At the MS0 level, Cd substituting for Pt in fluorite-type platinum dialuminide (space group No. 225) (1 in 16) (remark: doubtful) shows a ΔE_sub of 3.11 eV.

At the MS-PBEl level, the (110) face of Ag1 Sr4 (space group No. 43) (10.4 Å film) shows an electronic DOS in a window of about ±0.2 eV centered on the Fermi energy of 0.978 states/eV per atom.

At the r²SCAN level, Ag1 La1 Pb1 (space group No. 186) shows an electronic DOS in a window of about ±0.2 eV centered on the Fermi energy of 0.170 states/eV per atom.

According to r²SCAN, Zn substituting for Bi in Bi1 Ga1 O3 (space group No. 54) (1 in 8) has a ΔE_sub of 1.42 eV.